Computed values

TaWMoP3 (P3m1) / DFT (PBE) (remark: doubtful: the k-mesh, or the interpolation on it, may be too coarse) / mean density of states in a window of roughly ±0.2 eV centred on EF: 0.438 states/eV per atom
HgSnN₂ (R3m, no. 160), +2.4% uniaxial deformation along [11-20], cell otherwise fixed / revPBE / mean density of states in a window of roughly ±0.2 eV centred on EF: 0.247 states/eV per atom / average vF: 1.898 10⁵ m/s / strain energy Es: 3.989 meV/atom / σ (uniaxial, tension positive): 3.025 GPa
ZrWC (Ima2, no. 46) / DFT (PBE) / mean density of states in a window of roughly ±0.2 eV centred on EF: 0.465 states/eV per atom
Eu₃GaO (Pm-3m, no. 221) / DFT (PBE) (remark: doubtful) / mean density of states in a window of roughly ±0.2 eV centred on EF: 2.007 states/eV per atom / spin polarisation near the Fermi level: 55.72 %
ordered Hf₀.₂₅Ti₀.₇₅Si (Pmmm, no. 47), (001) plane strained biaxially by +4.5% / DFT (PBEsol) / mean density of states in a window of roughly ±0.2 eV centred on EF: 0.609 states/eV per atom / strain energy Es: 31.08 meV/atom / direction-averaged in-plane stress σip (positive for tension): 6.935 GPa
ordered Hf₀.₅Ti₀.₅TaN₂ (P2/m, no. 10) / DFT (PBE) / mean density of states in a window of roughly ±0.2 eV centred on EF: 0.386 states/eV per atom
B2 BeCo / DFT (PBEsol) / mean density of states in a window of roughly ±0.2 eV centred on EF: 0.921 states/eV per atom / average vF: 3.554 10⁵ m/s / spin polarisation near the Fermi level: -52.79 % / largest single-site spin moment (m_max): 0.413 μB
Hf₂S (P6₃/mmc, no. 194), (0001) plane strained biaxially by -2.4% / DFT (PBEsol) / mean density of states in a window of roughly ±0.2 eV centred on EF: 0.470 states/eV per atom / strain energy Es: 17.12 meV/atom / direction-averaged in-plane stress σip (positive for tension): -6.032 GPa
YRh₂Ge₂ (I4/mmm, no. 139) / DFT (r2SCAN) / mean density of states in a window of roughly ±0.2 eV centred on EF: 0.433 states/eV per atom
WVCN (I-4m2, no. 119) / AM05 / mean density of states in a window of roughly ±0.2 eV centred on EF: 0.664 states/eV per atom / spin polarisation near the Fermi level: 4.01 % / largest single-site spin moment (m_max): 0.311 μB
MoC (P4/nmm), at 10 GPa / DFT (r2SCAN) / mean density of states in a window of roughly ±0.2 eV centred on EF: 0.479 states/eV per atom / average vF: 6.495 10⁵ m/s / ΔH relative to the NiAs structure type: 117.3 meV/atom
BaPd₂As₂ (C2/m, no. 12) / revTPSS / mean density of states in a window of roughly ±0.2 eV centred on EF: 0.464 states/eV per atom